Calculated properties

gaseous CoCl2(NH2), name: amidodichlorocobalt by G0W0@ωB97X-D3(BJ)//ωB97X-D3(BJ) (remark: not checked against measurements) → binding energy of occupied level 25, counted from the highest, with levels of like energy grouped 24.8 eV, binding energy of occupied level 26, counted from the highest, with levels of like energy grouped 27.2 eV, binding energy of occupied level 27, counted from the highest, with levels of like energy grouped 28.2 eV
Ti(N(CH3)2)2Cl2 adsorbed on Si-terminated C54-TiSi2(111) precovered with 8.8 Cl per nm², slab area 1.36 × 10⁻¹⁴ cm² per cell by optB88-vdW//rev-vdW-DF2 (remark: the same calculation in rev-vdW-DF2 missed its lab check on clean surfaces; the surface itself rearranges; the layer rearranges into a lower form than its reference; the search may have missed a lower arrangement of the layer; may include a further rebuilding of the surface) → adsorption energy, with more negative values meaning stronger binding -0.78 eV
2H-WSe$_{2}$ (space group P63/mmc) doped with 2.0×10²¹ cm⁻³ bromine occupying 6.25% of the selenium sites, bulk layered compound, periodic impurities in the neutral charge state, lattice vectors from r2SCAN+rVV10 before doping, SOC off by LAK on r2SCAN+rVV10 geometries (remark: not checked against measurements) → projection of the CBM state onto Br 3.5 %, exchange splitting of the conduction band minimum (minority minus majority spin) 0.232 eV
tetragonal Al$_{3}$Os$_{2}$ (I4/mmm), freestanding 1.42-nm-thick (001)-oriented thin film, 10 atomic layers, Al termination top and bottom, bulk-truncated d$_{12}$(Al–Os) = 1.26 Å by PBEsol + non-self-consistent spin-orbit coupling on rescaled r2SCAN geometries → density of states at the Fermi level 0.260 states/(eV atom)
tetragonal (P42/nmc) ZrO2 with Ba on 6.25% of the cation sites and Ta on 12.5% of the cation sites, stress-free, one quasi-random Zr26Ta4Ba2O64 cell by r2SCAN+rVV10 (remark: the tetragonal cell is distorted, and is tetragonal only on average) → average Born effective charge of Ta 6.39 e, average Born effective charge of Zr 5.44 e, average Born effective charge of Ba 2.84 e, average Born effective charge of O -2.70 e
the reactant complex of the gas-phase ligand exchange Nb(CH3)3Cl2 + SiH3N(CH3)2 → Nb(N(CH3)2)(CH3)2Cl2 + SiH3CH3, singlet by PW6B95-D3(BJ)//ωB97X-D3(BJ) (remark: not checked against measurements) → 298 K enthalpy referenced to the isolated reactants -12.2 kJ mol⁻¹
gaseous WHCl3, name: trichlorohydridotungsten by binary-encounter-Bethe (BEB) theory on G0W0 levels//ωB97X-D3(BJ) (remark: not checked against measurements) → ionization rate constant K$_{iz}$ for Maxwellian electrons at T$_{e}$ = 2 eV 4.4e-16 m³/s, ionization rate constant K$_{iz}$ for Maxwellian electrons at T$_{e}$ = 3 eV 3.5e-15 m³/s, ionization rate constant K$_{iz}$ for Maxwellian electrons at T$_{e}$ = 5 eV 2.3e-14 m³/s, ionization rate constant K$_{iz}$ for Maxwellian electrons at T$_{e}$ = 10 eV 1.2e-13 m³/s
amorphous Hf0.5Zr0.5O2 on amorphous SiO2, Zr atom (bonded to 6 O at 1.93 to 2.37 Å; 4.1 Å from the defect's centre; 2.5 Å into the amorphous Hf0.5Zr0.5O2 from the interface) at an O vacancy (charge 0; 5.6 Å into the amorphous Hf0.5Zr0.5O2 from the interface) in a stack by HSE06 (remark: one small model of the interface; includes a wider rearrangement of the stack) → ground-state intrinsic atomic orbital (IAO) charge on the zirconium atom 1.63 e